At the the study of doping limits (r2SCAN, against HSE06's band edges) level, orthorhombic ordered Ga0.2Al0.8Sb (Imm2) shows a n-type doping limit below the conduction-band bottom of 0.01 eV, a p-type doping limit above the valence-band top of -0.56 eV and a lower doping limit of -0.56 eV. At the DFT (r2SCAN) level, an isolated Mn solute atom in orthorhombic NZr4 (Cmce) shows a heat of solution of Mn of 0.91 eV, a heat of solution of Mn at saturation of 1.16 eV and a change of volume by one atom of Mn of -5.9 Å³. At the DFT (r2SCAN) level, orthorhombic In3N2Y7 (Cmmm) shows a shear modulus of 52 GPa and a Young's modulus of 128 GPa. According to DFT (r2SCAN), the (102) surface of La2BiO2 (I4/mmm) has a work function of 3.07 eV. According to DFT (r2SCAN), the (210) surface of BaMg9Ag2 (I41/amd) has a surface energy of 0.78 J/m². According to r2SCAN+rVV10, a neutral vacant silver site (VAg) in monoclinic Ag2CdSe2SiTe2 (C2) (Ag-rich chemical potentials) has a defect formation energy of 0.46 eV. According to DFT (r2SCAN), tetragonal Fe5Ni3 (P4/mmm) has a mean energy of a set of vacancies of 1.86 eV. At the optB86b-vdW level, trigonal O36Pt17W (P-3m1) shows a volume of 11.8 Å³ per atom.